| Formula | Symmetry | Case | Method | Remark | Result |
|---|---|---|---|---|---|
| BaAu₂SiSe₄ | I222 | - | hybrid DFT (HSE06) | - | complexity factor of the holes in HSE06 1.3; hole mass in HSE06, in the lightest direction 0.25 mₑ; hole mass in HSE06, in the heaviest direction 1.31 mₑ; least vertical distance from the holes' band to the next, near its edge, in HSE06 1.18 eV; assured complexity factor of the holes in HSE06 1.3; assured density-of-states mass of the holes in HSE06 0.50 mₑ |
| ZnGa₂SnN₄ | P-42m | - | hybrid DFT (HSE06) | - | complexity factor of the holes in HSE06 3.0; hole mass in HSE06, in the lightest direction 0.73 mₑ; hole mass in HSE06, in the heaviest direction 0.98 mₑ; least vertical distance from the holes' band to the next, near its edge, in HSE06 0.01 eV; assured complexity factor of the holes in HSE06 3.0; assured density-of-states mass of the holes in HSE06 1.65 mₑ |
| K₂AuAsS₄ | P2₁/m | - | hybrid DFT (HSE06) | - | complexity factor of the holes in HSE06 3.3; hole mass in HSE06, in the lightest direction 0.41 mₑ; least vertical distance from the holes' band to the next, near its edge, in HSE06 0.23 eV; assured complexity factor of the holes in HSE06 2.9; assured density-of-states mass of the holes in HSE06 2.11 mₑ |
| BeBON | P-6m2 | - | hybrid DFT (HSE06) | - | complexity factor of the holes in HSE06 2.7; hole mass in HSE06, in the lightest direction 0.72 mₑ; hole mass in HSE06, in the heaviest direction 5.27 mₑ; least vertical distance from the holes' band to the next, near its edge, in HSE06 1.19 eV; assured complexity factor of the holes in HSE06 2.7; assured density-of-states mass of the holes in HSE06 1.97 mₑ |
| Pt(SO4)2 | P-3 | - | hybrid DFT (HSE06) | - | complexity factor of the holes in HSE06 2.3; hole mass in HSE06, in the lightest direction 3.13 mₑ; hole mass in HSE06, in the heaviest direction 4.48 mₑ; least vertical distance from the holes' band to the next, near its edge, in HSE06 0.29 eV; assured complexity factor of the holes in HSE06 2.2; assured density-of-states mass of the holes in HSE06 5.21 mₑ |
| AgVO3 | Fmmm | - | hybrid DFT (HSE06) | - | complexity factor of the holes in HSE06 1.8; hole mass in HSE06, in the lightest direction 0.75 mₑ; hole mass in HSE06, in the heaviest direction 20.16 mₑ; least vertical distance from the holes' band to the next, near its edge, in HSE06 1.19 eV; assured complexity factor of the holes in HSE06 1.8; assured density-of-states mass of the holes in HSE06 1.86 mₑ |
| Tl₂CaS₂ | R-3m | - | hybrid DFT (HSE06) | - | complexity factor of the holes in HSE06 1.3; hole mass in HSE06, in the lightest direction 0.17 mₑ; hole mass in HSE06, in the heaviest direction 0.68 mₑ; least vertical distance from the holes' band to the next, near its edge, in HSE06 1.29 eV; assured complexity factor of the holes in HSE06 1.3; assured density-of-states mass of the holes in HSE06 0.41 mₑ |
| ZrNH | P2₁/m | - | hybrid DFT (HSE06) | - | complexity factor of the holes in HSE06 1.5; hole mass in HSE06, in the lightest direction 0.24 mₑ; hole mass in HSE06, in the heaviest direction 1.64 mₑ; least vertical distance from the holes' band to the next, near its edge, in HSE06 2.86 eV; assured complexity factor of the holes in HSE06 1.5; assured density-of-states mass of the holes in HSE06 0.59 mₑ |
| Ge₃SiS₈ | P-4 | - | hybrid DFT (HSE06) | - | complexity factor of the holes in HSE06 1.2; hole mass in HSE06, in the lightest direction 1.14 mₑ; hole mass in HSE06, in the heaviest direction 1.43 mₑ; least vertical distance from the holes' band to the next, near its edge, in HSE06 0.05 eV; assured complexity factor of the holes in HSE06 1.0; assured density-of-states mass of the holes in HSE06 0.91 mₑ |
| (H₃O)₂TeCl₆ | R-3 | - | hybrid DFT (HSE06) | - | complexity factor of the holes in HSE06 1.3; hole mass in HSE06, in the lightest direction 1.77 mₑ; hole mass in HSE06, in the heaviest direction 7.48 mₑ; least vertical distance from the holes' band to the next, near its edge, in HSE06 1.33 eV; assured complexity factor of the holes in HSE06 1.3; assured density-of-states mass of the holes in HSE06 3.57 mₑ |
| thallium(I) fluoride | P-3m1 | - | hybrid DFT (HSE06) | - | complexity factor of the holes in HSE06 8.5; hole mass in HSE06, in the lightest direction 1.69 mₑ; hole mass in HSE06, in the heaviest direction 4.05 mₑ; least vertical distance from the holes' band to the next, near its edge, in HSE06 0.58 eV; assured complexity factor of the holes in HSE06 8.5; assured density-of-states mass of the holes in HSE06 11.53 mₑ |
| Cd₂Zn₃InGa₄As₅S₅ | Pmm2 | - | hybrid DFT (HSE06) | - | complexity factor of the holes in HSE06 3.3; hole mass in HSE06, in the lightest direction 0.10 mₑ; least vertical distance from the holes' band to the next, near its edge, in HSE06 0.21 eV; assured complexity factor of the holes in HSE06 3.3; assured density-of-states mass of the holes in HSE06 0.54 mₑ |
| PaNb₃O₁₀ | P6mm | - | hybrid DFT (HSE06) | - | complexity factor of the holes in HSE06 2.8; hole mass in HSE06, in the lightest direction 1.00 mₑ; hole mass in HSE06, in the heaviest direction 3.97 mₑ; least vertical distance from the holes' band to the next, near its edge, in HSE06 0.00 eV; assured complexity factor of the holes in HSE06 2.8; assured density-of-states mass of the holes in HSE06 3.55 mₑ |
| Cd₂Sn₂Sb₃As | C2 | - | hybrid DFT (HSE06) | - | complexity factor of the holes in HSE06 0.8; hole mass in HSE06, in the lightest direction 0.18 mₑ; hole mass in HSE06, in the heaviest direction 0.41 mₑ; least vertical distance from the holes' band to the next, near its edge, in HSE06 0.07 eV; assured complexity factor of the holes in HSE06 0.8; assured density-of-states mass of the holes in HSE06 0.24 mₑ |
| dysprosium pyrogermanate | Fd-3m | - | hybrid DFT (HSE06) | without spin-orbit coupling | complexity factor of the holes in HSE06 8.6; hole mass in HSE06, in the lightest direction 2.33 mₑ; hole mass in HSE06, in the heaviest direction 2.33 mₑ; least vertical distance from the holes' band to the next, near its edge, in HSE06 0.00 eV; assured complexity factor of the holes in HSE06 8.6; assured density-of-states mass of the holes in HSE06 9.82 mₑ |
| AgMg₂AlSe₄ | I-42m | - | hybrid DFT (HSE06) | - | complexity factor of the holes in HSE06 2.8; hole mass in HSE06, in the lightest direction 1.81 mₑ; hole mass in HSE06, in the heaviest direction 2.81 mₑ; least vertical distance from the holes' band to the next, near its edge, in HSE06 0.10 eV; assured complexity factor of the holes in HSE06 1.1; assured density-of-states mass of the holes in HSE06 1.63 mₑ |
| Sr₂CdP₂ | Cmc2₁ | carriers: both | hybrid DFT (HSE06) | - | complexity factor of the holes in HSE06 1.3; assured complexity factor of the holes in HSE06 1.3; least vertical distance from the holes' band to the next, near its edge, in HSE06 0.09 eV; mean mass of the heavier carrier in HSE06 0.56 mₑ |
| cadmium oxide | Fm-3m | - | hybrid DFT (HSE06) | - | complexity factor of the holes in HSE06 14.9; hole mass in HSE06, in the lightest direction 0.88 mₑ; hole mass in HSE06, in the heaviest direction 0.88 mₑ; least vertical distance from the holes' band to the next, near its edge, in HSE06 0.02 eV; assured complexity factor of the holes in HSE06 12.3; assured density-of-states mass of the holes in HSE06 4.64 mₑ |
| Tl2BaTe2 | R-3m | - | hybrid DFT (HSE06) | - | complexity factor of the holes in HSE06 1.0; hole mass in HSE06, in the lightest direction 0.25 mₑ; hole mass in HSE06, in the heaviest direction 0.61 mₑ; least vertical distance from the holes' band to the next, near its edge, in HSE06 0.77 eV; assured complexity factor of the holes in HSE06 1.0; assured density-of-states mass of the holes in HSE06 0.31 mₑ |
| Tl₂(HF₂)F | Immm | - | hybrid DFT (HSE06) | - | complexity factor of the holes in HSE06 3.7; hole mass in HSE06, in the lightest direction 0.67 mₑ; least vertical distance from the holes' band to the next, near its edge, in HSE06 0.71 eV; assured complexity factor of the holes in HSE06 3.7; assured density-of-states mass of the holes in HSE06 3.78 mₑ; mean hole mass within the layers in HSE06 1.06 mₑ |
| hafnium(IV) sulfate | P-3m1 | - | hybrid DFT (HSE06) | - | complexity factor of the holes in HSE06 2.7; hole mass in HSE06, in the lightest direction 7.27 mₑ; hole mass in HSE06, in the heaviest direction 11.83 mₑ; least vertical distance from the holes' band to the next, near its edge, in HSE06 0.01 eV; assured complexity factor of the holes in HSE06 2.7; assured density-of-states mass of the holes in HSE06 10.53 mₑ |
| CaGa₂N₂ | P6₃/mmc | - | hybrid DFT (HSE06) | - | complexity factor of the holes in HSE06 2.4; hole mass in HSE06, in the lightest direction 0.16 mₑ; hole mass in HSE06, in the heaviest direction 1.61 mₑ; least vertical distance from the holes' band to the next, near its edge, in HSE06 1.12 eV; assured complexity factor of the holes in HSE06 2.4; assured density-of-states mass of the holes in HSE06 0.72 mₑ |
| tetragonal zirconium oxysulfide | P4/nmm | - | hybrid DFT (HSE06) | - | complexity factor of the holes in HSE06 1.0; hole mass in HSE06, in the lightest direction 0.48 mₑ; hole mass in HSE06, in the heaviest direction 1.17 mₑ; least vertical distance from the holes' band to the next, near its edge, in HSE06 0.11 eV; assured complexity factor of the holes in HSE06 1.0; assured density-of-states mass of the holes in HSE06 0.61 mₑ |
| TiSnO₃ | P6₃22 | - | hybrid DFT (HSE06) | - | complexity factor of the holes in HSE06 1.0; hole mass in HSE06, in the lightest direction 0.47 mₑ; hole mass in HSE06, in the heaviest direction 0.49 mₑ; least vertical distance from the holes' band to the next, near its edge, in HSE06 0.63 eV; assured complexity factor of the holes in HSE06 1.0; assured density-of-states mass of the holes in HSE06 0.46 mₑ |